Simulation summary

r2SCAN run on hafnium copper phosphide (HfCu2P2) (P-3m1, no. 164) finished: atomic volume = 15.2 Å3/atom